First-principles data

We ran r2SCAN on Cu at the bcc Mo Σ9 (221)[1-10] symmetric tilt GB (substituting for Mo 0.8 Å from the boundary plane, one solute atom per 0.89 nm²) (remark: this method missed its lab check) and found that its segregation energy from a substitutional site in bulk Mo (negative if bound) is -1.04 eV.